HSE predicts that a (11-20)-oriented surface of MgS₂ (R-3m, rhombohedral) (slab thickness = 3.9 Å) has an E_vac − E_CBM of 3.5 eV.
HSE gives silicon replacing boron in a sheet of AlBN₂ (1/8 substitution) an E_vac − E_CBM of 2.0 eV.
LDA gives a (001)-oriented surface of ScAlO₃ (C2/m, monoclinic) (slab thickness = 6.4 Å) an E_vac − E_CBM of 2.9 eV.
TPSS gives a (0001)-oriented surface of quartz-type GeO₂ (slab thickness = 7.6 Å) an E_vac − E_CBM of 5.1 eV.
GGA-PBEsol gives the (010) surface of PbSnS2 (Amm2) (4.1 Å film) an E_vac − E_CBM of 3.6 eV.
LDA gives a two-dimensional (2D) nanosheet of MoSeTe (P6₃mc, hexagonal) (N = 3 layers) (remark: doubtful) an E_vac − E_CBM of 5.4 eV.
rev-vdW-DF2 predicts that a (010)-oriented surface of ScAlN₂ (Cm, monoclinic) (slab thickness = 15.4 Å) has an E_vac − E_CBM of 2.3 eV.
In experiments on ZnS (cubic, F-43m), the electron affinity is 3.9 eV (298 K). LDA gives a (10-10)-oriented surface of 6H-ZnS (slab thickness = 11.1 Å) an E_vac − E_CBM of 4.3 eV.
GGA-PBEsol gives a (100)-oriented surface of BaCuTeF (P4/nmm, tetragonal) (slab thickness = 8.6 Å) an E_vac − E_CBM of 1.9 eV.
LDA predicts that a two-dimensional (2D) nanosheet of In₆Te₃Se₂S (Cm, monoclinic) (1 ML) (remark: doubtful) has an E_vac − E_CBM of 4.5 eV.
HSE predicts that the (11-20) surface of Sn2GeSTe2 (P3m1) (8.4 Å film) has an E_vac − E_CBM of 3.9 eV.
LDA predicts that a two-dimensional (2D) nanosheet of SnS₂ has an E_vac − E_CBM of 5.4 eV.
GGA-PBE predicts that a (11-20)-oriented surface of In₂AlP₂As (P3m1, trigonal) (slab thickness = 8.3 Å) has an E_vac − E_CBM of 3.9 eV.
LDA gives a (010)-oriented surface of GaAl₃N₄ (Cm, monoclinic) (slab thickness = 7.8 Å) an E_vac − E_CBM of 3.5 eV.
In the lab, ZrO2 (phase not stated) shows an electron affinity of 2.5 eV. GGA-PBEsol predicts that a (010)-oriented surface of monoclinic ZrO₂ (slab thickness = 10.5 Å) has an E_vac − E_CBM of 1.6 eV.
PBE+D3(BJ) predicts that a sheet of Sb4SSeTe4 (Pm) (1 layer) (remark: doubtful) has an E_vac − E_CBM of 4.7 eV.
GGA-PBEsol predicts that the (11-20) surface of GaAlAs2 (R3m) (6.0 Å film) has an E_vac − E_CBM of 5.0 eV.
LDA gives a (110)-oriented surface of zinc-blende CdO (slab thickness = 7.2 Å) an E_vac − E_CBM of 5.5 eV.
LDA gives a two-dimensional (2D) nanosheet of AuTlI₄ (P2₁/c, monoclinic) (N = 2 layers) an E_vac − E_CBM of 5.6 eV.
HSE06@PBE gives a (11-20)-oriented surface of B₂NP (R3m, rhombohedral) (slab thickness = 8.7 Å) an E_vac − E_CBM of 4.1 eV.
GGA-PBEsol predicts that a (11-20)-oriented surface of Cd₂Hg₂SeTe₃ (P3m1, trigonal) (slab thickness = 4.5 Å) has an E_vac − E_CBM of 3.6 eV.
optB88-vdW predicts that a (110)-oriented surface of zinc-blende InBi (slab thickness = 9.5 Å) has an E_vac − E_CBM of 4.0 eV.
In the lab, AgCl (Fm-3m) shows an electron affinity of 3 eV. LDA predicts that a (001)-oriented surface of rock-salt AgCl (slab thickness = 10.9 Å) has an E_vac − E_CBM of 4.9 eV.
GGA-PBEsol gives a (11-20)-oriented surface of Al₃P₂As (P3m1, trigonal) (slab thickness = 5.9 Å) an E_vac − E_CBM of 5.2 eV.
GGA-PBEsol gives a (11-20)-oriented surface of In₂PSb (R3m, rhombohedral) (slab thickness = 4.4 Å) an E_vac − E_CBM of 3.6 eV.
HSE gives a (010)-oriented surface of YSc₂N₃ (Immm, orthorhombic) (slab thickness = 7.0 Å) an E_vac − E_CBM of 2.7 eV.
Experiment gives SiO2 (amorphous) an electron affinity of 0.9 eV (298 K). GGA-PBEsol predicts that the (001) surface of alpha-cristobalite SiO2 (P41212) (7.0 Å film) has an E_vac − E_CBM of 4.5 eV.
In the lab, K3Sb (hexagonal, P63/mmc) shows an electron affinity of 1.6 eV (n-type). GGA-PBEsol predicts that a (0001)-oriented surface of hexagonal K₃Sb (slab thickness = 21.4 Å) has an E_vac − E_CBM of 1.9 eV.
WC gives a (001)-oriented surface of CsAlBr₄ (Pnma, orthorhombic) (slab thickness = 15.4 Å) an E_vac − E_CBM of 2.5 eV.
In experiments on TiO2 (phase not stated), the electron affinity is 4.1 eV (from conduction band minimum versus vacuum). SCAN predicts that a (001)-oriented surface of TiO₂ (Pnma, orthorhombic) (slab thickness = 13.5 Å) has an E_vac − E_CBM of 3.9 eV.
LDA gives a two-dimensional (2D) nanosheet of InGaSe₂ (remark: doubtful) an E_vac − E_CBM of 5.0 eV.
In experiments on the (110) surface of GaP (F-43m), the electron affinity is 3.45 eV (single crystal, (110) face, cleaved surface, approximate preliminary value, photoemission). HSE06@PBE gives a (110)-oriented surface of GaP (slab thickness = 7.7 Å) an E_vac − E_CBM of 3.9 eV.